First-principles data

Q: What does r2SCAN give for CuAgCaSi2 (space group I-4m2, No. 119) (remark: without LO-TO splitting)?
A: The top zone-centre optical mode is 437 cm⁻¹.

Task: estimate the PBEsol result for PbCd2SSe2 (space group P3m1).
Answer: modulus of rigidity (Hill average) 29.19 GPa, modulus of elasticity (Hill average) 76.65 GPa, C11 104.8 GPa, C12 48.51 GPa, C13 52.01 GPa and C33 100.5 GPa

Q: What does rev-vdW-DF2 give for Bi4InTl3Ba4 (space group Cm, No. 8) (remark: doubtful: it includes the strain energy of another functional's geometry)?
A: The E_form is -0.59 eV per atom.

Q: What does MACE-MPA-0 (machine-learned potential) give for NiPt3Si8 (space group Pm-3m)?
A: The softest optical mode frequency at q = 0 (negative if unstable) is 38.62 cm⁻¹.

Task: estimate the HSE06 result for AlB (space group R3m, No. 160).
Answer: mean atomic volume 11.1 Å³/atom

Task: estimate the PET-MAD-S 1.6 (machine-learned potential) result for AgBa2As (space group Fm-3m, No. 225).
Answer: mean atomic volume 32.8 Å³/atom

Task: estimate the PBEsol+DMFT result for InTi4SiC2 (space group P-6m2, No. 187).
Answer: largest long-lived d-shell local moment in the paramagnetic state 0.073 μ_B, maximum equal-time d-shell moment 1.567 μ_B and QP mass enhancement 1.108

Task: estimate the r2SCAN result for InFe2B2 (space group Cmmm, No. 65) (on the lattice of Fe2AlB2).
Answer: softest optical mode frequency at q = 0 (negative if unstable) 167.2 cm⁻¹

Task: estimate the r2SCAN result for HfMgF6 (space group Fm-3m, No. 225).
Answer: electron effective mass 0.62 m₀

Task: estimate the PBEsol result for SnCaNa2Cl6 (space group R3, No. 146).
Answer: incompressibility 25 GPa

Q: What does SevenNet-0 (machine-learned potential) give for MgY2ScAs (space group P4/mmm)?
A: The softest optical mode frequency at q = 0 (negative if unstable) is 39.11 cm⁻¹.

Q: What does HISS give for Nb3C2 (space group R3m)?
A: The computed band gap E_g is 0.00 eV.